DFT results

r2SCAN-D4//ωB97X-D3(BJ) predicts that the gas-phase dissociative ionization e⁻ + ZnEt2(AsH3) → ZnEt2 + AsH3⁺ + 2 e⁻ (remark: not checked against measurements) has a thermochemical threshold Eth(0 K) of 9.83 eV. HSE06 (partly with r2SCAN force constants) + T-matrix predicts that Bi on Si's site in 3C-SiC (F-43m) (charge +1) (remark: not checked against measurements; the defect's scattering is probably a little low; a weak resonance can come from the cell's size; from a small supercell, whose images affect the defect strongly) has a resonance frequency for phonon scattering of 3.5 THz. r2SCAN+rVV10 predicts that Sc,Nb-codoped polar orthorhombic ZrO2 (Pca2₁) with 12.5% Sc and 12.5% Nb on the cation sites (stress-free, one quasi-random Zr24Sc4Nb4O64 cell, single domain, axis 1 the long one and 3 along the polarization as counted from fluorite) (remark: not checked against measurements) has a d33 of -2.4 pm/V, a d31 of -4.8 pm/V, a d32 of -3.3 pm/V, a d15 of -4.4 pm/V, a d24 of 9.1 pm/V and a thin-film piezoelectric coefficient d33,f along c, substrate-clamped of -4.71 pm/V. RPBE on r2SCAN geometries gives a Mo substitutional on Ni in nickel monosilicide (Pnma, No. 62) (rich limits set by the pure elements or spontaneous vacancies, ignoring other compounds) (remark: not checked against measurements) a Mo impurity formation energy in the Ni-rich limit, referenced to bulk Mo of 1.30 eV and a Mo impurity formation energy in the Si-rich limit, referenced to bulk Mo of 0.37 eV.